Computed values

formula; symmetry; case; theory; result
NiCu2Sn4; C2/m; (010) surface, 6.2 Å film; r2SCAN; electronic DOS in a window of about ±0.2 eV centered on the Fermi energy 0.500 states/eV per atom
Ni5GaSe8; I-4m2; neutral Ni interstitial, 28-atom cell, from the pure elements; MACE-MPA-0 (machine-learned potential); E_form 0.23 eV
Mo2S5Se3Sn2; Cm; P_{S} (next to 3 Sn), substituted fraction x = 1/15; rVV10; substitution energy E_sub 1.30 eV
Hf3Pb; P63/mmc; -; PBEsol; calculated energy gap 0.00 eV
AsCaNNi; P4/nmm; -; MACE-MPA-0 (machine-learned potential); bulk modulus B0 109 GPa
Mg5SeSrTe5; Cm; -; HSE06; "mass density 4.772 g/cc; average distance from each atom to its closest neighbor 2.878 Å; cell parameter a 7.324 Å; length of lattice vector b 12.74 Å; lattice parameter c 7.309 Å; ∠(a, c) of the conventional cell 109.0 deg"
GeMg2O8Si2; C2/m; V_{Mg}^0, 26 atoms per supercell; TPSS; "M_tot per cell 2 μB; maximum local spin moment 0.699 μB"
(11-20)-oriented AuBiCuIn surface; P3m1; film thickness 8.7 Å; PBEsol; E_surf 0.80 J/m2